First-principles data

* Sn in Al38Ga6In4N48 at −1% strain: HSE (32% exact exchange) excess energy over the unstrained binary constituents 66 meV per cation
* zinc dichloride (0001) surface (space group P-3m1): r2SCAN+rVV10 ionisation potential from a semi-local functional 8.13 eV, electron affinity (semilocal DFT) 3.16 eV
* CuAlO2 containing 10^19.3 Li atoms/cm³, grown at 700 °C, anion richness 1 (0 = anion-poor, 1 = anion-rich) and copper share 0: VASP (PBEsol) EA − EV 0.541 eV, log10(compensating charge concentration [cm^-3]) 14.09, log₁₀ solid solubility (cm⁻³) 20.37, dopant supersaturation -0.244 eV
* LaPdGe (space group I4_1md): DFT (PBEsol) atomic volume 22.4 A^3/atom
* CuAu-type PdCd (102) surface: DFT (PBE) surface energy per unit area 1.12 J m⁻²
* Th3Rh (space group Cmcm), (041) surface: r2SCAN meta-GGA surface energy per unit area 1.20 J m⁻²
* GdOI (space group Pmmn): r2SCAN+rVV10 density 6.04 g/cm³, energy above the convex hull of competing phases 135 meV atom⁻¹, cohesive energy 5.72 eV/atom
* Ac8(AsO3)7(AsO4) (space group Pm), neutral O vacancy, O-rich: r2SCAN meta-GGA formation enthalpy 1.28 eV
* zinc-doped GaSb with a dopant concentration of 10^20.05 cm⁻³, annealed at 400 °C after growth at 600 °C, an anion share of 0.7 and a hydrogen partial pressure of 10^−1 bar: our DFT code (r2SCAN) log10 of the hole concentration in cm⁻³ 20.05, EA − EV 0.0106 eV, log10(compensating charge concentration [cm^-3]) 13.9, log₁₀ solid solubility (cm⁻³) 20.75, dopant supersaturation -0.497 eV
* La3Ge2N6 (space group I4/mmm): r2SCAN meta-GGA net spin moment 0.00 Bohr magnetons per atom
* Si with 20% Ge, doped with 10^19.15 cm⁻³ Ga and 10^19.1 cm⁻³ As, grown at 700 °C: VASP (PBEsol with hybrid band edges) log10 of the hole concentration in cm⁻³ 18.19, EA − EV 0.0361 eV, dopant supersaturation -0.0658 eV
* half-Heusler NbCoSb: DFT (PBEsol) density 8.84 g/cm³, density of states at the Fermi energy 1.39 per eV per atom [observed: density = 8.853 g/cm³ (half-Heusler, polycrystal, from lattice constant, hot pressed at 1000 C, X-ray density)]
* NV⁻ in diamond at (−1.8, −1.8, −1.8)% strain, 1.4% ¹³C: our DFT code (PBE, 216 sites) and PyCCE ¹³C isotropic hyperfine constant a at the C1 site 130 MHz, number of nuclear memories per center 0.479, T2* 1.07 µs
* Pd on Pd(100), at 370 K and 0.3 ML/s: PBE hop and exchange barriers with kinetic Monte Carlo atoms entering the seed layer via the exchange mechanism 0.0 %
* BaPbSnF6 (space group Cmcm): r2SCAN+rVV10 theoretical direct gap Eg^dir 3.87 eV
* Si: silicon with 1 P added and 3 Si removed, in charge state −1, structure 76063c: our DFT code (PBEsol) energy relative to the initial configuration -0.61 eV